Simulation summary

In-Ga-Zn oxide (amorphous, 1:1:2 metal atomic ratio), In atom (bonded to 5 O; 3.78 Å from the defect) at an O vacancy holding two H (charge 0; as two H on metals; the missing O was bonded to 1 Ga and 2 Zn; nearest metals Ga at 1.9 Å, Zn at 1.9 Å, Zn at 2.1 Å, Zn at 3.1 Å and Ga at 3.3 Å) | r²SCAN (remark: not checked against measurements; a learned potential made the glass; with the core hole its sign may differ) | In 1s binding energy shift in the initial-state approximation, relative to the In mean in the pristine film: 0.25 eV | defect-induced initial-state shift in the In 1s binding energy of the same atom: -0.05 eV
isolated slab with 8 metal-atom layers built from bulk P21/c Hf$_{0.5}$Zr$_{0.5}$O$_{2}$ in the (101) orientation, Hf and Zr in alternate planes, with 2 H2O taken up on each face per 41 Å² cell | PBEsol on r²SCAN+rVV10 geometries (remark: the same calculation in r2SCAN+rVV10 missed its lab check) | surface energy γ (mean of both faces, relative to the crystal and free H2O at 0 K): 0.30 J/m2 | average adsorption energy E$_{ads}$ per H$_{2}$O molecule, referenced to the clean slab (negative if favourable): -1.769 eV
silicon carbide in P6$_{3}$mc, hexagonal, 6H polytype, in shear on (0001) along [2-1-10], other stresses relaxed | r²SCAN | d(Si–C) of the most stretched bond at shear strain γ = 17.5%: 1.948 Å | d(Si–C) of the most stretched bond at shear strain γ = 21%: 1.963 Å | d(Si–C) of the most stretched bond at shear strain γ = 24.5%: 1.978 Å | d(Si–C) of the most stretched bond at shear strain γ = 28%: 1.995 Å | d(Si–C) of the most stretched bond at shear strain γ = 31.5%: 2.013 Å
amorphous In-Ga oxide (In:Ga = 1:5), Ga atom (bonded to 4 O; 3.04 Å from the defect) at an O vacancy (charge 0; the missing O was bonded to 1 In and 2 Ga; nearest metals Ga at 1.6 Å, Ga at 2.1 Å, In at 2.2 Å, Ga at 3.0 Å and Ga at 3.3 Å) | LAK on r²SCAN geometries (remark: such values missed their lab check; a learned potential made the glass) | C_Q(⁷¹Ga): -15.6 MHz
rutile tin dioxide in P4$_{2}$/mnm, tetragonal, Ga–H defect pair (Ga$_{Sn}$–H$_{i}$), charge 0, Cs symmetry, local vibrational mode: the 2nd highest of 4, a bend or wag of H across its bond to O | PBEsol at r²SCAN's lattice | mode frequency (harmonic): 1049 cm^-1
WSe2, recoiling Se atom, 2H polytype, bonded to 3 W, 150-atom cell at 0 K, at r2SCAN+rVV10's lattice, kicked about 3° off the line of one of its bonds, towards that neighbour, 3° from pointing at a bonded neighbour, 46° from the c axis, on a line that passes 0.1 Å from the W atom 2.5 Å ahead, one trajectory after a recoil of 35.7 eV | r²SCAN molecular dynamics | kinetic energy of the primary knock-on atom at 6.09 fs: 31.66 eV | kinetic energy of the primary knock-on atom at 8.71 fs: 25.05 eV | kinetic energy of the primary knock-on atom at 13.79 fs: 4.87 eV | kinetic energy of the primary knock-on atom at 20.2 fs: 2.77 eV | kinetic energy of the primary knock-on atom at 27.2 fs: 7.35 eV | kinetic energy of the primary knock-on atom at 42.1 fs: 7.61 eV
Pt(acac)2/HI thermal ALD of Pt on the Pt(111) substrate with an extra H$_{2}$ step ending each cycle, doses: 10 Pa for 2 s then 100 Pa for 10 s then 100 Pa for 10 s, with 5 s purges, acac: acetylacetonate | a mean-field microkinetic model on optB88-vdW//rev-vdW-DF2 (worse than guessing on published processes) (remark: this model missed its lab check; the model has no sink for the precursor's carbon, so any that stays limits growth) | ALD window lower temperature limit, 50–400 °C scan: 275 °C
a 6-atom Sb cluster on bare ZrN(100), unreacted with the surface | r²SCAN+rVV10 (remark: this method missed its lab check; the program warned about an electronic state; the flat form isn't level) | ΔE(upright or heaped − flat-lying): 0.28 eV
a-SiO$_{2}$ (4.1 F/nm²), etch step (*O)3SiF + COF2(g) → (*O)2SiF2 + *OCOF (COF2 breaking the Si-O back bond), at the Si that starts bonded to F at 1.56, O at 1.61, O at 1.62 and O at 1.64 Å, whose 1.64 Å bond breaks, 1.45 nm² cell | transition-state theory on HSE06-D3(BJ)//r²SCAN+rVV10 with a ωB97M-V cluster correction (remark: r2SCAN+rVV10 missed its lab check on barriers; one patch of a glass that a learned potential made; one site of one small amorphous model; the surface is metastable, as it has a lower form) | log10(r/s⁻¹) for barrier crossing per vacant site from the gas at 1 Torr and 25 °C: -27.4 | log10(r/s⁻¹) for barrier crossing per vacant site from the gas at 1 Torr and 250 °C: -15.4 | log10(r/s⁻¹) for barrier crossing per vacant site from the gas at 1 Torr and 600 °C: -8.8 | base-10 logarithm of the first-order rate constant in s⁻¹ for reaction of the adsorbed reactant at 25 °C: -21.0 | base-10 logarithm of the first-order rate constant in s⁻¹ for reaction of the adsorbed reactant at 250 °C: -7.1 | base-10 logarithm of the first-order rate constant in s⁻¹ for reaction of the adsorbed reactant at 600 °C: 0.3
lithium and scandium co-doped zinc blende ZnO, 8.33 at.% Li and 8.33 at.% Sc on the cation sublattice, stress-free, one quasi-random Zn40Li4Sc4O48 cell | HSE06 on r²SCAN+rVV10 geometries (remark: not checked against measurements) | ΔE relative to wurtzite: 17.7 meV per formula unit
amorphous In-Zn-O with In:Zn = 2:1, Zn atom (bonded to 5 O at 1.97 to 2.14 Å), defect-free, quenched sample 3 | r²SCAN (remark: such values missed their lab check; a learned potential made the glass) | ⁶⁷Zn quadrupole coupling C_Q (eQV_zz/h): 10.3 MHz | η$_{Q}$: 0.75
gadolinium-doped Hf$_{0.5}$Zr$_{0.5}$O$_{2}$ in the polar Pca2_1 phase, Gd on 12.5% of cation sites with compensating V_O on 3.12% of O sites, clamped to the polar phase's (111) plane at -2% biaxial strain, in its own lowest orientation, one quasi-random Hf14Zr14Gd4O62 cell | PBEsol (remark: not checked against measurements) | energy difference from the polar Pca2_1 film, E − E$_{film}$(Pca2_1): -0.2 meV per formula unit
alpha-quartz GeO2 in P3121, interstitial H, net spin 0 μB at charge +1 and 1 μB at charge 0 | DD-r²SCAN (remark: one charge is never the lowest (negative U); from an extrapolated curve; such barriers missed their lab check, and real ones can be far lower) | classical e⁻ capture barrier (CCD curve crossing, q$_{initial}$ = +1): 0.12 eV | ΔE$_{b}$ for e⁻ capture (Marcus), initial charge state +1: 0.13 eV | hole capture barrier from Marcus theory (initial charge state 0): 1.70 eV
a shorted capacitor of tetragonal (P42/nmc) ZrO2 (100) between O-ended RuO2(100) electrodes, 8 cation planes thick, clamped to the polar phase's lattice, pseudocubic indices, fourfold axis in the plane along the polar phase's long axis, rutile RuO2 strained to fit the film, single domain | PBEsol on r²SCAN+rVV10 geometries (remark: not checked against measurements; an electrode reconstructed; an interface reacted; sensitive to spin) | magnitude of the normal component of the electric field within the film: 0.1 MV/cm
HfH(NH$_{2}$)F* dissociation into HfHF* and NH$_{2}$* on the Hf/N-terminated HfN(100) surface | rev-vdW-DF2 | hafnium-nitrogen distance in the activated complex (bond being broken): 3.17 Å | imaginary frequency of the transition state (magnitude, rigid slab): 189 cm^-1 | Bader charge on the adsorbate in the transition state (net): -0.88 e | ΔE$_{ZPE}$‡ for the forward reaction: -0.02 eV
Rh in Fm-3m, cleavage through a sheet of Fe on Rh sites in the (111) plane, 4.0 Fe per nm² or 1 per 4 primitive cells of the plane, neutral cell, cut between atomic planes 2.19 Å apart | RPBE on rescaled r²SCAN geometries (remark: the same calculation in r2SCAN missed its lab check) | change in relaxed work of separation per Fe atom (bulk-to-surface segregation energy, negative if embrittling): 0.04 eV | relative change in relaxed work of separation with respect to the pure crystal: 0.7 %
alpha-alumina, Se substituting for O (Se$_{O}$), charge +4, Se relaxed off the site, like an interstitial beside a vacancy | r²SCAN | off-center displacement of Se: 1.23 Å
In$_{2}$O$_{3}$ (amorphous), In atom (neighbours O at 2.10, 2.11 and 2.19 Å; H at 1.87 and 1.91 Å; nearest metal In at 3.16 Å; 1.87 Å from the defect) at an O vacancy holding two H (charge 0; as two H on metals; the missing O was bonded to 4 In; nearest metals In at 2.1 Å, In at 2.2 Å, In at 2.4 Å, In at 2.9 Å and In at 3.9 Å) | r²SCAN (remark: such values missed their lab check, which had only other elements; a learned potential made the glass) | ¹¹⁵In quadrupolar coupling constant C_Q: 210 MHz | η$_{Q}$: 0.22
rutile titanium dioxide, Rh substituting for Ti (Rh$_{Ti}$), net spin 3 μB at charge +2 and 2 μB at charge +1 | r²SCAN + one-dimensional multiphonon theory with HSE06 coupling (remark: depends on the cell's size; the host also self-traps holes; from an extrapolated curve; other routes probably dominate; such values missed their lab check badly, and real capture can be far faster) | direct NMP hole capture cross section, 300 K, charge state +1: 1.1e-19 cm²
wurtzite-phase ZnO(10$\bar{1}$0) carrying 3.0 terminal OH/nm², 3.0 bridging OH/nm² and 3.0 H$_{2}$O/nm², reaction O-H* + Ti(OiPr)4 → O-Ti(OiPr)3* + iPrOH (first ligand exchange), 1.34 nm² cell | RPBE//r²SCAN+rVV10 (remark: r2SCAN+rVV10 missed its lab check on barriers; crowded by its periodic images) | barrier height referenced to the adsorbed state: 0.26 eV | energy of the transition state above the separated reactants: 1.59 eV
O vacancy near the interface in ZrO$_{2}$/SiO$_{2}$/Si(001), 0.1 Å into the amorphous ZrO2 from interface 3, the second interface of SiO2 with ZrO2, at a site bonded to 1 Si + 2 Zr | HISS (remark: one site in one model; a lower structure may be missing; the same calculation in HSE06 missed its lab check) | ε(+2/0) − E$_{VBM}$, Si: 0.35 eV
gas-phase ligand exchange Sc(MeCp)3 + Al(CH3)3 → Sc(MeCp)2(CH3) + Al(MeCp)(CH3)2 | ωB97X-D3(BJ) | entropy change of the reaction at 298 K and 1 bar: 26.9 J/(mol K) | ΔZPVE from reactants to products: -2.1 kJ/mol
the aqueous cleavage of the Si-Si bond of SiH(SiH3)(OH)-SiH3 (a cluster model of silicon) by NH2O⁻, 3 further explicit waters, etchant at 1 mol/L, associative path | PBE0-D3(BJ)/SMD//B3LYP-D4 (remark: this method missed its lab check) | ΔG$_{PC}$ relative to isolated reactants (T = 25 °C): -84.3 kJ/mol
zirconium in P6$_{3}$/mmc, hexagonal, Fe diffusion by exchange with a vacancy, on Zr's site, paired with a vacancy of Zr | r²SCAN (remark: this method missed its lab check on differences between solutes) | activation energy of diffusion with equilibrium vacancies: 3.12 eV | activation energy of diffusion at a fixed vacancy concentration: 0.83 eV